First-principles data

## wurtzite-type AlN with yttrium substituted on 8.33% of the cation sites, (0001) film, ε$_{xx}$ = ε$_{yy}$ = -3%, single SQS cell (Al$_{44}$Y$_4$N$_{48}$), single ferroelectric domain
GGA-PBEsol results
remark: not checked against measurements
piezoelectric stress coefficient e$_{33}$: 1.18 C/m2
piezoelectric stress coefficient e$_{31}$: -0.82 C/m2
piezoelectric stress coefficient e$_{15}$: -0.61 C/m2
e$_{31}$,f: -1.21 C/m2

## wurtzite Al0.75Sc0.25N with La on 16.7% of the cation sites, (0001) film at -1% biaxial strain, one quasi-random Al28Sc12La8N48 cell, single domain
r²SCAN+rVV10 results
remark: not checked against measurements
piezoelectric stress coefficient e$_{33}$: 1.72 C/m2
piezoelectric stress coefficient e$_{31}$: -0.75 C/m2
piezoelectric stress coefficient e$_{15}$: -0.65 C/m2
e$_{31}$,f: -1.62 C/m2